Simulation summary

Q: What does rev-vdW-DF2//r2SCAN+rVV10 give for the removal of one surface atom as NH3(g) on AlN(0001) surface precovered with 3/4 ML NH2 and 1/4 ML NH3 atop Al, with 4.0 HCl per nm² then adsorbed (1.00 nm² supercell) (remark: not checked against measurements; an upper bound; the polar slab has an unscreened field)?
A: The energy of removal at the most favourable site found, using surface ligands where any are needed is 0.53 eV.

Task: estimate the rev-vdW-DF2//r2SCAN+rVV10 result for the removal of one surface atom as RhF(g) on initially bare Rh(111), after adsorbing 8.0 F per nm² (0.75 nm² cell) (remark: not checked against measurements; an upper bound; r2SCAN+rVV10's magnetism here may be an artefact).
Answer: energy of removal at the most favourable site found, using surface ligands where any are needed 5.81 eV